Computed values

Crystal, Space group, System, Method, Result
BrCaCl4K, #62, -, HSEsol, theoretical least direct gap 3.51 eV; theoretical band gap with spin-orbit coupling 3.43 eV; density 2.17 g/cm³; energy above competing phases 46 meV/atom
HfNTi, #65, spin-orbit: if heavy, "the bands' velocities (r2SCAN, with PBEsol's spin-orbit correction)", plasma energy in r2SCAN 3.72 eV
C2N4Si5, #36, -, HSE, theoretical band gap 3.29 eV
Ag4Cd4Ga3AlTe6Se6, P1, "gap: HSE06, wavelength: 248, period: 100, width: 27, height: 150", "Meep, on r2SCAN with the gap of HSE06", wire-grid extinction ratio at 248 nm 49.6 dB; wire-grid transmittance at 248 nm 50 %
AsTe2, #164, -, r2SCAN+D4, volume 29.0 Å³ per atom
ordered Mg0.5Zn0.5Se, #160, temperature: 300, r2SCAN+rVV10, lattice thermal conductivity in its best direction at 300 K by the Boltzmann equation in r2SCAN 14.29 W/(m K); mean lattice thermal conductivity with one isotope of each element at 300 K by the Boltzmann equation in r2SCAN 14.54 W/(m K); share of the heat-carrying phonons' scattering that is by four-phonon collisions at 300 K by the Boltzmann equation in r2SCAN 17.3 %; free path beyond which half of the heat is carried at 300 K by the Boltzmann equation in r2SCAN 72.8 nm; lattice thermal conductivity along a at 300 K by the Boltzmann equation in r2SCAN 14.29 W/(m K); lattice thermal conductivity along b at 300 K by the Boltzmann equation in r2SCAN 14.29 W/(m K)
Au12Re3Ta8W, #99, -, r²SCAN, energy of formation -0.15 eV per atom
InBO2, R3c, -, r²SCAN, volume 16.2 Å³ per atom
GdMoNaO6Ti, #4, -, derived from displacements and Berry phases for the dielectric response (r2SCAN+U), mean frequency of the polar vibrations 177 cm⁻¹
CoHSiSr(101) surface, #129, no spin, r²SCAN, work function 3.91 eV
Al3Ca2Si5(201) surface, #6, -, r²SCAN, surface energy 0.70 J/m²
Cs2I4O11, #4, -, HSE, theoretical band gap 4.63 eV